DFT results

Crystal	Space group	Case	Method	Result
(100) TaAuBe surface	#63	slab: large	r²SCAN	r²SCAN adsorption energy of H -1.21 eV
Cu15Si4	I-43d	(111) surface	r²SCAN	r²SCAN adsorption energy of H -0.55 eV; r²SCAN adsorption energy of S -1.78 eV; difference in adsorption energies (H minus S) at the r²SCAN level 1.23 eV
(102) NbAuAl₂ surface	#123	slab: large	r²SCAN	r²SCAN adsorption energy of H -0.66 eV
(112) MnFePd₆ surface	#123	-	r²SCAN	r²SCAN adsorption energy of H -0.52 eV; ΔE_CO* (r2SCAN) -1.615 eV; E_ads(H) − E_ads(CO) (r²SCAN) 1.09 eV
(010) LaGdC₄ surface	#65	slab: large	r²SCAN	r²SCAN adsorption energy of H -0.03 eV
(210) FeB-type zirconium monogermanide surface	-	slab: large	r²SCAN	r²SCAN adsorption energy of H -0.11 eV; ΔE_OH* (r2SCAN) -1.14 eV; E_ads(H) − E_ads(OH) (r²SCAN) 1.03 eV
(101) NbRh surface	#123	-	r²SCAN	r²SCAN adsorption energy of H -0.895 eV
(101̄0) Ti₅CuSn₃ surface	#193	-	r²SCAN	r²SCAN adsorption energy of H -1.16 eV